DFT results

CaCuPtO4 (space group Imma) | HSE | calculated largest spacing between adjacent energy levels near the Fermi level 2.898 eV | calculated HOMO-LUMO gap 2.898 eV | maximum site-projected spin moment 0.710 μ_B
iron trigallide (space group P42/mnm, #136), In-for-Ga substitution (3-fold site), sublattice concentration 1/24 | r2SCAN+rVV10 | calculated largest spacing between adjacent energy levels near the Fermi level 0.554 eV | calculated HOMO-LUMO gap 0.554 eV